DFT results

Crystal & Symmetry & Case & Functional & Remark & ΔE$_{sub}$ [eV] \\
\hline
scandium indium nitride Sc$_2$InN$_3$ & P-3m1 & substitutional Hg on the In site, in-plane biaxial strain of +3%, (0001) orientation (pseudocubic {111}), 1-in-4 substitution & PET-OMat-S (machine-learned potential) & - & 3.06 \\
SiSn & P3m1 & substitutional Co on the Si site (next to 1 Si and 3 Sn), substituted fraction x = 1/12 & GGA-PBEsol & - & 1.11 \\
CsCl-type SiRu & Pm-3m & Hf substituting for Si, 1 in 16 & MS2 & doubtful: it includes the strain energy of another functional's geometry & -0.24 \\
Mg4ZnO5 & R-3m & F substituting for O (site 3 of 3), 1 in 20 & PBE+D3 & doubtful: it includes the strain energy of another functional's geometry & 1.31 \\
AgCuAs2Te2 & Pmn21 & Br substituting for Te (next to 3 Ag and 1 As), 1 in 8 & GGA-PBE & - & -0.04 \\
strontium bismuth oxide SrBi$_2$O$_6$ & P-31m & substitutional Cl on the O site, substituted fraction x = 1/18 & MACE-MPA-0+D3(BJ) (machine-learned potential) & - & 0.06 \\
hafnium zirconate (HfZrO$_4$) & P-4m2 & substitutional Bi on the Zr site, substituted fraction x = 1/4 & revPBE & doubtful: it includes the strain energy of another functional's geometry & 7.95 \\
Ag$_4$SSe & Amm2 & substitutional As on the S site, substituted fraction x = 1/4 & GGA-PBE & - & 1.06 \\
S$_3$SeW$_2$ & P3m1 & substitutional In on the W site (next to 6 S), substituted fraction x = 1/8 & MACE-MPA-0+D3(BJ) (machine-learned potential) & - & 3.77 \\
indium metal (In) & I4/mmm & Mg at a substitutional site, substituted fraction x = 1/27 & r²SCAN & - & -0.16 \\
calcium cobalt arsenide CaCo$_2$As$_2$ & I4/mmm & substitutional Cu on the Co site, substituted fraction x = 1/10 & r²SCAN & - & 0.44 \\
barium cadmium fluoride Ba$_3$CdF$_8$ & Pm & substitutional La on the Ba site (site 1 of 3), substituted fraction x = 1/6 & PBE+D3(BJ) & doubtful: it includes the strain energy of another functional's geometry & 0.12 \\
FePtPd2Ni4 & P4mm & Al substituting for Pt, 1 in 4 & GGA-PBEsol & - & -1.81 \\
rhombohedral trinickel carbide & - & substitutional Au on the Ni site, substituted fraction x = 1/24 & r²SCAN & - & 1.64 \\
zinc-blende ZnS & F-43m & substitutional I on the S site, substituted fraction x = 1/16 & GGA-PBE & doubtful: it includes the strain energy of another functional's geometry & 2.61 \\
zirconium tantalum carbide ZrTa$_2$C$_3$ & P-3m1 & substitutional Mn on the Zr site, substituted fraction x = 1/4 & SCAN & doubtful: it includes the strain energy of another functional's geometry & 3.42 \\